β-Si3N4 (space group P63/m), H_i–O_N complex, N sublattice position coordinated by 3 Si atoms, mean separation 1.73 Å, total spin magnetization 1 μB (charge state -1), 0 μB (charge state -2), metastable state of the -2 defect / HISS (remark: one charge is never the lowest (negative U); a lower electronic state was found; the pair isn't bound at some charges; such values missed their lab check) / vertical photoionization energy (electron release from charge -2) 2.78 eV / vertical emission energy if radiative (hole capture at charge -2) 3.84 eV
wurtzite GaN, point defect W_i, charge +1, spin 1/2, about Cs symmetry, nucleus: Ga with 4 N at 1.93 to 1.96 Å, 4.01 Å from the atom with the most spin, mean of 2 alike / HSE06 (remark: the sign means little, as η is near 1) / quadrupole coupling eQVzz/h of ⁶⁹Ga 9.23 MHz / field-gradient asymmetry η 0.91
reaction C2H2* → 2 CH* on Ru/Si-terminated CsCl-type RuSi(110) precovered with 14.4 Si per nm², 0.97 nm² surface supercell / harmonic transition-state theory on rev-vdW-DF2 (remark: this method missed its lab check on clean surfaces' barriers; the barrier may be too high, as the path starts above the reactants' lowest state; the surface itself rearranges) / log10 of the reaction probability per collision from the gas (300 °C) -0.1
W(110) without adsorbates, one impact of a neutral 25 eV Ne atom, normally incident, aimed 0.87 Å from a top-layer W atom and 0.84 Å from one 2.1 Å deep, substrate temperature 0 K, depths relative to the highest substrate atom, negative above it / r2SCAN molecular dynamics (remark: one trajectory, not a mean) / depth of the projectile (at 25.1 fs) -0.92 Å / depth of the projectile (at 30.9 fs) -1.08 Å / depth of the projectile (at 41.6 fs) -1.82 Å / depth of the projectile (at 51.4 fs) -2.72 Å / depth of the projectile (at 56.3 fs) -3.17 Å / depth of the projectile (at 65.9 fs) -4.08 Å
In2O3 (Ia-3) with Ti on 1.56% of the In sites (4.8×10²⁰ cm⁻³), periodic array of neutral dopants, site beside 6 O, at the undoped r2SCAN lattice, site symmetry 2, no spin-orbit coupling / LAK on r2SCAN geometries (remark: the same calculation in HSE06 missed its lab check; another form is close in energy, and other methods may prefer it) / calculated change in the band gap (undoped host with as many electrons in jellium) -0.002 eV / rise of the absorption edge (undoped host with as many electrons in jellium) 0.820 eV / optical effective mass (undoped host with as many electrons in jellium) 0.334 m_e / unscreened plasma energy (undoped host with as many electrons in jellium) 1.40 eV
nitrogen on oxygen's site with extra hydrogen near the interface of amorphous SiO2 on amorphous InGaZnO4, model 2, in the amorphous InGaZnO4, 6.4 Å away from interface 1 / HISS (remark: one site in one model; a metastable level in HSE06; the glass itself may hold the carrier; the defect moves or rebonds away from this site; includes a wider rearrangement of the stack; an unsure charge correction; its depth differs with its charge; the same calculation in HSE06 missed its lab check) / transition level above valence band of amorphous InGaZnO4 (+5/+4) 3.14 eV
alpha-quartz SiO2 (space group P3221), Li_i–Mg_Si complex, N↑ − N↓ equivalent to 1 μB at q = +2 and 2 μB at q = +1, higher-lying local minimum at q = +1 / HISS (remark: it has rearranged away from the named sites; the same atoms are lower as another defect; a lower electronic state was found; one vibration describes it poorly; from an extrapolated curve; such barriers missed their lab check, and real ones can be far lower) / classical capture barrier from the configuration-coordinate curves (electron capture at charge +2) 0.35 eV
HF2⁻-mediated Si–N bond breaking in the Si(OH)3-NHSiH3 cluster model of silicon nitride in water, 2 extra explicit H2O, [etchant] = 1 M, associative pathway / r2SCAN-D4/SMD//B3LYP-D4 (remark: this method missed its lab check) / Gibbs energy of the product complex relative to the separated reactants (25 °C) -38.8 kJ/mol
gas-phase ligand-exchange reaction HfHF3 + AlH3 → HfH2F2 + AlH2F / collision-limit rate theory on ωB97M-V//ωB97X-D3(BJ) (remark: not checked against measurements; no saddle was found, and the real rate may be far lower; the pair may be trapped as a complex) / log10 of an upper bound on the rate constant in cm³ molecule⁻¹ s⁻¹ (100 °C, high-pressure limit) -14.4 / log10 of an upper bound on the rate constant in cm³ molecule⁻¹ s⁻¹ (200 °C, high-pressure limit) -13.2 / log10 of an upper bound on the rate constant in cm³ molecule⁻¹ s⁻¹ (300 °C, high-pressure limit) -12.3 / log10 of an upper bound on the rate constant in cm³ molecule⁻¹ s⁻¹ (400 °C, high-pressure limit) -11.7
amorphous In-Ga-Zn oxide (In:Ga:Zn = 3:2:1), O atom (bonded to 3 In; to 4 In without the defect; 3.61 Å from the defect) at interstitial H (charge -1; as a hydroxyl; nearest metals In at 2.5 Å, In at 2.6 Å, Ga at 2.6 Å, In at 2.6 Å and In at 2.8 Å) / LAK on r2SCAN geometries (remark: such values missed their lab check; a learned potential made the glass; it may ionize in a larger cell; metals trap two of the electrons, and in HSE06 such forms are almost never as stable as charge +1) / quadrupole coupling C_Q of ¹⁷O 3.44 MHz
Pca2_1 ZrO2 (010) slab in vacuum (6 cation layers), polarization along c, HCl adsorbed on both sides, 1 per side per 27 Å² surface cell / LDA on r2SCAN+rVV10 geometries (remark: not checked against measurements; the bare film is only metastable) / energy change from the bare film (per HCl taken up, negative if favorable) -2.308 eV
diamond cubic Si, Cr_i–In_Si complex, charge state +1, S = 2, approximately Cs symmetry / DD-PBE0 on HSE06 geometries / net spin on all the Cr atoms 3.50 electrons / net spin on all the In atoms -0.01 electrons / net spin on all the Si atoms 0.51 electrons
a-InGaO (In:Ga = 3:1), O atom (bonded to 3 In and 1 Ga; 2.65 Å from the defect) at an O vacancy (charge +2; the missing O was bonded to 2 In and 2 Ga; nearest metals Ga at 2.0 Å, Ga at 2.1 Å, In at 2.6 Å, In at 2.7 Å and In at 3.6 Å) / HSE06 on r2SCAN geometries (remark: such values missed their lab check; a learned potential made the glass) / quadrupole coupling C_Q of ¹⁷O -2.57 MHz
amorphous oxide with a metal composition of In:Ga:Zn = 1:3:6, Zn atom (bonded to 4 O at 1.90 to 2.13 Å), pristine, quenched model 6 / r2SCAN with semicore states (remark: such values missed their lab check; a learned potential made the glass) / quadrupole coupling C_Q of ⁶⁷Zn -26.2 MHz
monoclinic HfO2, Nb_Hf–La_Hf complex, charge +1, spin 1/2, about C1 symmetry, nucleus: Hf with 7 O at 2.02 to 2.22 Å, 2.22 Å from the atom with the most spin / HSE06 (remark: the isotropic part lacks core polarization) / isotropic ¹⁷⁷Hf hyperfine coupling a -7.76 MHz / axial ¹⁷⁷Hf hyperfine coupling b (A∥ = a + 2b) -0.37 MHz
amorphous oxide with a metal composition of In:Ga:Zn = 2:3:1, O atom (bonded to 2 Ga and 1 Zn at 1.80 to 1.93 Å), pristine, quenched model 5 / r2SCAN with semicore states (remark: such values missed their lab check; a learned potential made the glass) / quadrupole coupling C_Q of ¹⁷O 5.31 MHz